DFT results

Experiment gives MgGa2O4 (Fd-3m) a C11 of 280.2 GPa (spinel, single crystal, 295 K, resonant ultrasound spectroscopy), a C12 of 148 GPa (spinel, single crystal, 295 K, resonant ultrasound spectroscopy) and a C44 of 129.87 GPa (spinel, single crystal, 295 K, resonant ultrasound spectroscopy). PBEsol predicts that spinel MgGa₂O₄ (Fd-3m) has a Hill-averaged shear modulus GH of 77.78 GPa, a Young's modulus (Voigt–Reuss–Hill average) of 203.4 GPa, a c11 of 236.4 GPa, a c12 of 146.4 GPa, a c44 of 112.2 GPa and a ν (Hill average) of 0.308. HSEsol predicts that Y_Co⁰ in Co4 Na1 O8 Y1 (F-43m) (28-atom supercell) (remark: doubtful: a reported test of magnetic order or of stability may not show what is said of it) has a theoretical ε(lowest unoccupied) − ε(highest occupied) of 3.021 eV. PBEsol predicts that As_Sb in Eu1 Mg2 Sb2 (P-3m1) (with 8.33% arsenic) has a near-Fermi-level density of states (DOS, window half-width ≈ 0.4 eV) of 1.417 states/eV per atom, a spin polarisation near the Fermi level of 96.99 %, a total spin magnetic moment of the cell of 42 Bohr magnetons and a largest local magnetic moment (spin contribution) of 6.875 Bohr magnetons. HSE06 gives the (100) surface plane of Ag1 Cd2 Ga1 S4 (I-42m) (14.4 Å slab) a surface formation energy of 0.62 J/m2.